Computed values

Within r2SCAN meta-GGA, Zn17AgSe18 (space group R3m) is found to have a lattice constant a of 12.02 Å and a lattice constant c of 19.79 Å.
Within PBEsol+DMFT, CrCo5 (space group Pm) is found to have a largest lasting moment of a d shell in the paramagnet of 0.528 μB, a largest instantaneous moment of a d shell of 2.150 μB and a mass enhancement of the quasiparticles of 1.806.
Sr2PdAg(010) surface (space group P21/m) (9.2 Å film) was studied in HSE06 hybrid DFT (remark: doubtful: it includes the strain energy of another functional's geometry), where its surface energy equals 0.6 J/m2.
A two-dimensional (2D) nanosheet of ZrSnS4 (space group C2/c) (2 layers) was studied in rev-vdW-DF2, where its ionization energy equals 6.9 eV.
Within DFT (PBEsol), a neutral O monovacancy in LaAg2O4 (space group C2/c) (28-atom cell) is found to have a density of states within about 0.4 eV of the Fermi level of 0.380 states/eV per atom.
HfCuSn (space group P4/nmm) was studied in r2SCAN meta-GGA, where its density of states within about 0.4 eV of the Fermi level equals 0.386 states/eV per atom.
TiVRuSn(110) surface (space group F-43m) (8.9 Å film) was studied in r2SCAN meta-GGA, where its mean distance to the nearest neighbour equals 2.607 Å, its distance between the film's outermost nuclei equals 7.221 Å and its shortest distance between two atoms equals 2.480 Å.
Within r2SCAN meta-GGA, TaMoRh8 (space group Cmmm) is found to have an energy of formation of -0.2 eV/atom.
A two-dimensional (2D) nanosheet of AgInP2Se6 (space group P-31c) (2 layers) was studied in rVV10, where its ionization energy equals 5.5 eV.
Within EV93, Mg replacing Au in K5AuO2Te (space group P4/mmm) (1 in 4) is found to have a net spin moment of the cell of 1.002 μB and a largest spin moment on one atom of 0.026 μB.
Re replacing Mn in NaMnO4 (space group P21/c) (1 in 4) was studied in HSE06 hybrid DFT (remark: doubtful), where its substitution energy equals -4.9 eV.
Pd substituting for Au in ZrAuCu (space group P-6m2) (11.1% Pd) was studied in r2SCAN meta-GGA, where its lattice constant a equals 4.464 Å, its lattice constant c equals 2.930 Å, its mean distance from the doped site to its 11 nearest neighbours equals 2.833 Å and its change in volume per atom equals -0.517 %.